Calculated properties

Compound & Symmetry & System & Theory & Remark & Result \\
\hline
Zn2SnO4 (P4122) with Sb on 25% of the Sn sites (3.1×10²¹ cm⁻³) & - & periodic array of neutral dopants, at the undoped r2SCAN lattice, site symmetry 2 & r²SCAN & not checked against measurements & interatomic distance from Sb averaged over its first nearest neighbors (1NN) 2.047 Å; shortest nearest-neighbour bond length at the antimony atom 2.006 Å; largest distance from Sb to a nearest neighbor 2.086 Å; Sb displacement from the substitutional site 0.00 Å; average first-shell distance around the replaced atom in the undoped lattice 2.076 Å \\
cubic Ga$_7$AlAs$_8$ & No. 216 & Pt$_{Al}$ defect, ordered alloy & r2SCAN with HSE06 band edges & such peaks were too low in GaN & peak photon energy emitted if hole capture by the -1 charge state is radiative 0.72 eV \\
clean Ti(0001) single-crystal surface & - & ordered monolayer of the thiol C4H10S (R-SH → RS* + ½ H2, R = butyl), grafting density 4.49 molecules/nm², 1 per simulation cell & r2SCAN+rVV10 on rev-vdW-DF2 geometries & not checked against measurements; r2SCAN+rVV10's magnetism here may be an artefact; without spin, though the layer may be magnetic & energy change per molecule on reaction of the gas with the uncoated surface (negative if energy is released) -3.23 eV \\
α-quartz silicon dioxide & No. 154 & Hf$_{Si}$-F$_{i}$ pair, spin state with total moment 0 μB for defect charge +1 and 1 μB for defect charge 0, metastable form of the defect at charge +1 & HISS & the same atoms are lower as another defect; a lower electronic state was found; such values missed their lab check & relaxation energy in charge state +1, from the equilibrium geometry of charge state 0 2.54 eV; relaxation energy in charge state 0, from the equilibrium geometry of charge state +1 5.23 eV \\
aqueous conversion of [Fe(C4H5O6)(H2O)4]⁺ (octahedral, quintet, ligand bound by 1 alcohol OH and 1 carboxyl O, protonated at alcohol O, carboxyl O and coordinated alcohol O) to [Fe(C4H5O6)(H2O)3]⁺ (octahedral, quintet, ligand bound by 1 alcohol OH and 2 carboxyl O, protonated at alcohol O, carboxyl O and coordinated alcohol O) & - & balanced by liquid water; ligand, in any protonation state: L-tartrate & LC-ωPBE-D3(BJ)/SMD//B3LYP-D4 with no outer waters & not checked against measurements & standard Gibbs free energy change at 25 °C 6.3 kJ/mol \\
p(2×2)-O on Ir(111) at a quarter monolayer in fcc hollows & - & band of the C-H stretch of CH2 bonded to two C (the 3rd highest in wavenumber of 3 such; one mode per cell) at the reacting site after the step Ru(EtCp)2 → C14H17Ru* + H* (Ru(EtCp)2 dissociates at a C-H bond of an ethyl's CH3), in-plane cell area of 1.0 nm² & rev-vdW-DF2 & not checked against measurements; the product may have lower forms & infrared intensity I$_⊥$ (per cell, field perpendicular to the surface plane) 6.1 km/mol \\
aqueous reaction Si(NH$_2$)(OH)$_2$-NHSiH$_3$ + H$_2$PO$_4$⁻ (Si–N scission, SiN_x cluster model) & - & 3 additional explicit H₂O, etchant at 1 mol L⁻¹, associative reaction path & B3LYP-D4/C-PCM & this method missed its lab check; probably overstates the barrier, as another protonated group would leave first; ωB97M-V's Si-N barriers are far below those from measured etch rates & ΔG at 25 °C from the lower to the upper of the two points defining the ωB97M-V barrier 26.5 kJ/mol \\
fivefold site of ScF$_3$(100) & - & reaction Sc* + 3 F* + H2O(g) → Sc vacancy + ScF2(OH)(g) + HF(g) at a top Sc atom (originally bonded to 5 F), surface area of 1.62 nm² per cell & r2SCAN+rVV10 & this method missed its lab check on which materials etch; includes a rearrangement of the surface; the vacancy's form may be peculiar to r2SCAN+rVV10 & overall reaction energy per atom removed 6.01 eV \\
amorphous In-Ga-Zn oxide (In:Ga:Zn = 1:1:4) & - & Zn atom (bonded to 4 O; 3.64 Å from the defect) at an O vacancy with one H 3.4 Å away (charge -1; as H on metal; the missing O was bonded to 1 Ga and 2 Zn; the metals nearest to the vacant site are Zn at 1.6 Å, Zn at 1.7 Å, Zn at 2.1 Å, Zn at 2.2 Å and Zn at 3.3 Å) & LAK on r2SCAN geometries & such values missed their lab check; a learned potential made the glass; it may ionize in a larger cell; metals trap two of the electrons, and in HSE06 such forms are almost never as stable as charge +1; includes a lasting rearrangement of the glass & ⁶⁷Zn quadrupolar coupling constant C_Q 20.1 MHz \\
rs-Al$_{0.75}$Sc$_{0.25}$N doped with 2.08 cation% Hf and 2.08 anion% C & - & unstressed, disorder represented by a single Al$_{35}$Sc$_{12}$HfCN$_{47}$ quasirandom cell & r2SCAN+rVV10 & - & volume per cation 18.37 Å³ \\
gaseous ReO2Cl2 & - & name: dichlorodioxorhenium & binary-encounter-Bethe (BEB) theory on G0W0 levels//ωB97X-D3(BJ) & not checked against measurements & peak electron-impact total ionization cross section (TICS) 13.8 Å²; electron energy at the peak of the ionisation cross section 81 eV \\
interstitial H in amorphous In-Ga-Sn-Zn oxide (In:Ga:Sn:Zn = 2:1:1:2) & - & 145-atom sample no. 3, Fermi level at the conduction band minimum, against ½H2 & DD-PBE0 & a learned potential made the glass; the activation energy is too high, to judge by measurements on In-Ga-Zn oxides & formation energy of the most stable site plus percolation barrier for migration, charge +1 0.45 eV \\
K atom dissolved interstitially in amorphous Pd$_{80}$Si$_{20}$ & - & initially placed in the largest voids and relaxed, averaged over sites & PBEsol on r2SCAN geometries & the same calculation in r2SCAN missed its lab check; a learned potential made the glass; single hops understate the barrier to diffusion & lowest barrier for a single hop 1.31 eV \\
CO$_2$(ads) → CO(ads) + O(ads) over CO-precovered (8.6 per nm²) Ni/Si-terminated NiSi(111) & - & in-plane cell area 1.16 nm² & rev-vdW-DF2 & not checked against measurements; the layer rearranges into a higher form than its reference, and a lower one may exist; the surface itself rearranges & surface reaction energy ΔE, each adsorbate in its own cell -0.37 eV \\
gas-phase oxidative addition Ir(EtCp)(CO) + CH3OH → IrH(CH3O)(EtCp)(CO) & - & - & transition-state theory with Eckart tunneling on PBE0-D3(BJ)//ωB97X-D3(BJ) & the same calculation in ωB97M-V missed its lab check on rates; needs a change of spin, so may be far slower; overstated, as the saddle lies below the reactants; may be far slower at low pressure; a path in another spin may be far faster; strong spin-orbit coupling is left out & log10 k (k in cm³ molecule⁻¹ s⁻¹, 100 °C, singlet path, high-pressure limit) -10.5; log10 k (k in cm³ molecule⁻¹ s⁻¹, 200 °C, singlet path, high-pressure limit) -11.5; log10 k (k in cm³ molecule⁻¹ s⁻¹, 300 °C, singlet path, high-pressure limit) -12.2; log10 k (k in cm³ molecule⁻¹ s⁻¹, 400 °C, singlet path, high-pressure limit) -12.6 \\
zinc-blende GaP & F-43m & Ir on Ga's site, net spin 0 μB at charge +2 and 1 μB at charge +1 & DD-r2SCAN & such barriers missed their lab check, and real ones can be far lower & hole capture barrier E$_b$ (classical, CCD, initial charge state q = +1) 0.01 eV; E$_b$ (Marcus), hole capture, q = +1 0.01 eV \\